First-principles data

amorphous Co$_{65}$Ta$_{35}$ (a-Co$_{65}$Ta$_{35}$), quenched melt, moments initialised ferromagnetically, phonons neglected; r2SCAN + Kubo-Greenwood on PBEsol geometries (remark: the same calculation in PBEsol missed its lab check on glasses; from only two cells; some moments ended antiparallel, which may not be the lowest order; this functional tends to overestimate metals' moments; a learned potential made the glass); residual resistivity for spin along the initial magnetization, that channel alone: 320 uOhm cm; residual resistivity of the spin channel antiparallel to the starting moments: 360 uOhm cm
perovskite CaTiO3 with 2 Er for Ti and 1 O vacancy in 8 formula units, lowest arrangement found, stress-free, space group P1; r2SCAN+rVV10 (remark: not checked against measurements); maximum displacement d$_{max}$ of O from its ideal site: 0.91 Å
amorphous InGaZnO4 with 6.9 OH per nm², reaction O-SiMe2(NMe2)* + H2O → O-SiMe2(OH)* + HNMe2 (co-reactant's ligand exchange; following O-H* + SiMe2(NMe2)2 → O-SiMe2(NMe2)* + HNMe2; the grafted Si is bonded to one O of the surface), 1.16 nm² cell; transition-state theory on HSE06-D3(BJ)//r2SCAN+rVV10 (remark: r2SCAN+rVV10 missed its lab check on barriers; a higher saddle may lie on the way; one patch of a glass that a learned potential made); lg(r/s⁻¹) per vacant site for reaction from the gas phase at 100 °C and 1 Torr: -4.1; lg(r/s⁻¹) per vacant site for reaction from the gas phase at 200 °C and 1 Torr: -2.9; lg(r/s⁻¹) per vacant site for reaction from the gas phase at 300 °C and 1 Torr: -2.2; lg(r/s⁻¹) per vacant site for reaction from the gas phase at 400 °C and 1 Torr: -1.6; base-10 logarithm of the rate constant (in s⁻¹) for surmounting the barrier from an intermediate at 100 °C: -1.0; base-10 logarithm of the rate constant (in s⁻¹) for surmounting the barrier from an intermediate at 200 °C: 1.8
amorphous gallium zinc oxide with an atomic Ga:Zn ratio of 1:1, O atom (neighbours Ga at 1.86 Å (which has 4 O), Ga at 1.94 Å (3 O), Zn at 1.94 Å (4 O); 3.08 Å from the defect) at an O vacancy (charge 0; the missing O was bonded to 1 Ga and 2 Zn; nearest metals Ga at 1.4 Å, Zn at 1.6 Å, Zn at 2.2 Å, Ga at 3.1 Å and Ga at 3.5 Å), smeared by 1 eV, energy axis anchored to the peak position measured for ZnO; r2SCAN with half a core hole (remark: such values missed their lab check; a learned potential made the glass); photon energy at which the O K-edge absorption cross section first reaches 0.25 Mb: 532.12 eV; O K-edge XAS centroid (528–548 eV): 538.82 eV; O K-edge XANES peak energy (peak 1 of 2): 534.1 eV; photon energy of O K-edge absorption peak 2 of 2: 538.0 eV
4H-silicon carbide [P6$_3$mc], defect pair of N at the C position and N at the C position, most favourable atomic arrangement for each defect charge; DD-r2SCAN (remark: the pair may not be bound; not checked against measurements); ΔV$_{rel}$ (q = +1, E$_F$ = E$_V$): -4.6 Å3; relaxation volume in charge state +1 with the Fermi level at the conduction band minimum: -4.1 Å3; ∂E^f/∂ε$_{biax}$, (001) plane, tensile ε > 0, q = +1, E$_F$ = VBM: 58 meV/%; strain sensitivity of the defect formation energy under [100] uniaxial tensile stress, signed minimum over orientations (q = +1, Fermi level at VBM): 3 meV/%; formation energy change per unit tensile strain under [100] uniaxial stress, highest value over orientations, q = +1, E$_F$ at the valence band maximum: 63 meV/%
surface-hydroxylated m-HfO$_2$(001) (7.6 OH_br/nm²), C atom (bonded to H and 2 C; one of 3 alike) of intact adsorbed pyridine, adsorbate coverage of 0.95 per nm²; r2SCAN on r2SCAN+rVV10 geometries; net Bader charge of the carbon atom in the ground state: -0.02 e; Bader atomic charge q(C) in the core-hole final state, hole charge counted: -1.24 e; number of electrons gained by the adsorbate on core-hole formation from Bader analysis, which overestimates the charge transfer: 0.13; range of initial-state C 1s core-level shifts among like atoms (max − min): 0.36 eV
gas-phase AlH(CH$_3$)$_2$ + CH$_3$CH(CH$_3$)OH ⟶ AlH(CH$_3$CH(CH$_3$)O)(CH$_3$) + CH$_4$; PW6B95-D3(BJ)//ωB97X-D3(BJ) (remark: the same calculation in ωB97M-V missed its lab check on activation energies); singlet TS enthalpy relative to isolated reactants (T = 298 K): -24.0 kJ mol⁻¹
pristine AlAs(110), reaction GaCl3(g) → GaCl2* + Cl* (dissociative adsorption; GaCl2 goes to the As atom and Cl to the Al atom) at two bonded surface atoms (bare Al and bare As), A$_{cell}$ = 1.36 nm²; HSE06-D3(BJ)//r2SCAN+rVV10 (remark: r2SCAN+rVV10 missed its lab check on barriers; the saddle may be that of another motion); energy barrier relative to the adsorbed reactants: 0.69 eV; ΔE‡ relative to separated reactants: -2.24 eV
BH$_3$* dissociation into BH$_2$* + H* on the Rh(211) surface at an acac coverage of 1.7 nm⁻², 1.78 nm² cell, acac: acetylacetonate; harmonic transition-state theory on rev-vdW-DF2 (remark: this method missed its lab check on clean surfaces' barriers; an adsorbed state may be short-lived); common logarithm of the rate constant of the back reaction in s⁻¹ per site, at 300 °C and unit coverages: 8.2
SnSe$_2$/In$_2$Te$_3$ heterobilayer with polar α-In$_2$Se$_3$-type In$_2$Te$_3$, 2×2 SnSe$_2$ on the tetrahedral side of a √3×√3 polar layer strained to match, 30° twist, P toward SnSe$_2$; optB86b-vdW (remark: not checked against measurements; rough, as the gap is nearly or fully closed); valence band offset (SnSe$_2$ VBM minus polar-layer VBM): -0.735 eV; top of the SnSe$_2$ valence band referred to the vacuum level under the polar layer: -6.467 eV; E$_{CBM}$(SnSe$_2$) − E$_{vac}$(below the polar layer): -5.816 eV
a-Si:H with 10 at.% H (H$_{12}$Si$_{108}$ model), one H2 molecule, at one cell's bottleneck, in a ring of 13 Si atoms, centred 1.4 Å from the nearest atom of the undisturbed glass, closest contact H to H 1.62 Å, at the transition state; r2SCAN+rVV10 (remark: a learned potential made the glass; for the intact gas, which may also react with the glass); highest harmonic frequency of the guest (host atoms fixed): 4300 cm^-1; 2nd highest harmonic eigenfrequency of the guest with the glass immobilised: 770 cm^-1; 3rd highest harmonic eigenfrequency of the guest with the glass immobilised: 470 cm^-1; harmonic vibrational frequency of the guest's 4th highest mode with the glass atoms frozen: 250 cm^-1
gaseous RhH(C2H4)(GeH3)Cp; ωB97X-D3(BJ); μ$_{tot}$: 2.63 D
anatase titanium dioxide [I4$_1$/amd], Co at the Ti position, charge -1, spin 2, about Cs symmetry, nucleus: Ti with 6 O at 1.87 to 2.00 Å, 3.78 Å from the atom with the most spin; DD-PBE0 on HSE06 geometries (remark: hardly checked against measurements for such a metal); ⁴⁷Ti Fermi contact term a$_{iso}$: -0.94 MHz; axial component of the ⁴⁷Ti hyperfine tensor, (A∥ − a$_{iso}$)/2: -0.24 MHz
Ti3SiC2 [P63/mmc], Os on Si's site; r²SCAN (remark: not checked against measurements); solution energy of Os relative to bulk Os and bulk Si: 1.03 eV
amorphous SiO2 with 4.1 OH per nm², band of the symmetric C-H stretch of CH2 bonded to C and O (mixed with the symmetric C-H stretch of CH3 bonded to C; one mode per cell) at the reacting site after the step O-H* + SiMe3(OEt) → O-SiMe2(OEt)* + CH4, 1.5 nm² cell; GGA-PBEsol (remark: such values missed their lab check in r2SCAN+rVV10; one small patch, and a learned potential made the glass; the product may have lower forms); harmonic normal-mode frequency: 2953 cm^-1
magnesium oxide, defect pair of Al at the Mg position and Li at the Mg position, most favourable atomic arrangement for each defect charge; HSE (remark: the supercell may bias an open shell's anisotropy; not checked against measurements); change in defect formation energy at -1.5% volumetric strain under hydrostatic deformation, charge state +1, Fermi level at the VBM: -58 meV; change in defect formation energy at +1.5% volumetric strain under hydrostatic deformation, charge state +1, Fermi level at the VBM: 52 meV; strain-induced change in formation energy of the defect in charge state +1 with the Fermi level at the valence band maximum, most favourable orientation, (001) biaxial strain of +2%: 84 meV; strain-induced shift in formation energy for the lowest-energy defect orientation, uniaxial stress along [110], -1% strain, q = +1, E$_F$ = E$_{VBM}$: -4 meV; strain-induced shift in formation energy for the lowest-energy defect orientation, uniaxial stress along [110], +1% strain, q = +1, E$_F$ = E$_{VBM}$: 52 meV
Ni [Fm-3m], free-standing 1.4 nm thick (111) film, 7 atomic layers, 300 K, current along [10-1]; r2SCAN on rescaled PBEsol geometries (remark: not checked against measurements); ballistic-limit G/W (chemical potential shift Δμ = -0.2 eV): 26.0 G₀/nm; ballistic-limit G/W (chemical potential shift Δμ = -0.1 eV): 26.6 G₀/nm; ballistic-limit G/W (chemical potential shift Δμ = +0.1 eV): 27.8 G₀/nm; ballistic-limit G/W (chemical potential shift Δμ = +0.2 eV): 27.9 G₀/nm
SiGe oxide etching by H$_2$F$_3$⁻(aq) (cluster Si(OH)$_3$-OGe(OH)$_3$, Si-O bond broken), extra explicit waters: 3, etchant: 1 M, mechanism: associative; ωB97M-V/C-PCM//B3LYP-D4 (remark: this method missed its lab check; the change with temperature is unreliable); log10 of the pseudo-first-order Eyring rate constant per bond in s⁻¹ at 80 °C and 1 mol/L etchant: 4.5
bare β-Ga2O3(010), Cl atom (in BCl2; bonded to B) of reacted BCl3 (split into BCl2 (on Ga and O) and Cl (on Ga)), coverage 0.73 per nm²; r2SCAN ΔSCF on r2SCAN+rVV10 geometries (remark: its lab check passed, but had no case like this; the surface is metastable, as it has a lower form; other products may be lower); Cl 2p3/2 binding energy (referenced to the vacuum level of the adsorbate-free surface, calibrated to one measured line): 205.29 eV
alpha-alumina, Cr at the Al position, charge -1, spin 2, about C1 symmetry, nucleus: Cr with 6 O at 1.97 to 2.20 Å, part of the defect and with the most spin; HSE (remark: transition-metal guests' couplings missed their lab check; the orbital term is left out, and may be large); ⁵³Cr A-tensor principal component of smallest magnitude: 22.4 MHz; intermediate-magnitude principal HFCC A$_{ii}$(⁵³Cr): 27.4 MHz; strongest principal component of the chromium-53 hyperfine interaction: 45.9 MHz; core contribution to the hyperfine constant A$_{iso}$(⁵³Cr): 51.5 MHz
amorphous indium gallium oxide with an atomic In:Ga ratio of 3:1, O atom (bonded to 3 In and 1 Ga; 3.12 Å from the defect) at an O vacancy holding two H (charge +2; as one H on metal and a hydroxyl; the missing O was bonded to 2 In and 2 Ga; nearest metals Ga at 1.8 Å, In at 2.4 Å, Ga at 2.4 Å, In at 2.4 Å and Ga at 3.4 Å); HSE06 on r2SCAN geometries (remark: such values missed their lab check; a learned potential made the glass); ¹⁷O C_Q: 2.89 MHz
one fluorine atom introduced into the amorphous Ti$_{42}$Si$_8$N$_{50}$ structure, in one cell, at the most stable site, with nearby atoms Si 1.69, Ti 2.29, N 2.55 Å away, without zero-point energy; r²SCAN (remark: not checked against measurements; a most stable site has a host atom moved to another place, and a lower one may have been missed; a learned potential made the glass); E$_{sol}$ (most stable site, per atom, vs. F$_2$ gas): -4.86 eV
the reaction CH3C(O)2CHC(CH3)O* → CH3C(O)2CHC(CH2)O* + H* on Ir(100); optB88-vdW//rev-vdW-DF2 (remark: not checked against measurements); ΔE$_r$ (each adsorbed species calculated separately): -0.63 eV
adsorbate-free Mo(110), band of the bend of CH bonded to two C and two Mo (the 3rd highest in wavenumber of 3 such; one mode per cell) at the reacting site after the step aniline → NHPh* + H* (aniline dissociates at a bond to H), 1.1 nm² per periodic cell; rev-vdW-DF2 (remark: such values missed their lab check in r2SCAN+rVV10; the product may have lower forms); harmonic normal-mode frequency: 806 cm^-1